First-principles data

CuAl8 (I4/mmm), +1% biaxial strain in the (001) plane
functional: r2SCAN
cell volume per atom: 15.6 A^3/atom

wurtzite gallium(III) phosphide (P6_3mc)
functional: PBEsol
harmonic mean of the directional hole effective masses: 0.259 m_0
experimental value: GaP (F-43m): hole mass = 0.6 m_e (weighted average)

Ti2Ni2SiGe (P2_1/m), at 8 GPa
functional: HSE06
remark: doubtful: the average over energy may be far from the value at the Fermi level itself, and can even change the other way
DOS near EF (about ±0.4 eV): 0.208 states/eV per atom

Ag2CdGeSSe3 (P1)
functional: HSE06
energy per atom referenced to the Cm atomic arrangement: 0.980 meV per atom

CsKI2O6 (Pm)
functional: MACE-MPA-0+D3(BJ) (machine-learned potential)
cell volume per atom: 19.3 A^3/atom

NbSn3S2Se6 (P2/m), -1.5% uniaxial strain along [001]
functional: vdW-DF2
theoretical energy gap: 0.00 eV

vanadium(III) bromide (VBr3) (C2/m), spins alternating (001) planes
functional: r2SCAN
net magnetic moment μ: 0.00 μB/atom

LaAu2Si2 (P4/nmm)
functional: PBEsol
heat of formation: -0.71 eV atom⁻¹

MnCo2In3 (P4/mmm)
functional: PBEsol
transverse wave speed cT in a polycrystalline solid: 2.396 km s⁻¹
Debye characteristic temperature from elastic data: 321.9 K

In2Al2PAs3 (Cmmm), at 4 GPa
functional: mBEEF
DOS near EF (about ±0.2 eV): 0.416 states/eV per atom

potassium oxopentachloromolybdate(V) (K2MoOCl5) (I4mm), -2% uniaxial strain along [100]
functional: WC
theoretical energy gap: 0.50 eV

SnCl2F (I4/mmm), at 4 GPa
functional: GLLB-SC
electron band mass: 0.29 m_0

HfSiSe (P4/nmm)
functional: PBEsol
lowest zone-center optical phonon frequency (negative if imaginary): 96.60 cm-1

CuClI (P-1), P-1 order with 62% unlike pairs
functional: r2SCAN
DOS near EF (about ±0.4 eV): 0.519 states/eV per atom

Ba2HfSe4 (I4/mmm)
functional: PET-MAD-S 1.6 (machine-learned potential)
remark: without LO-TO splitting
top zone-centre optical mode: 220 cm-1

C2HCl5 (Pnma), +1.6% uniaxial strain along [001]
functional: MACE-MPA-0+D3(BJ) (machine-learned potential)
cell volume per atom: 22.0 A^3/atom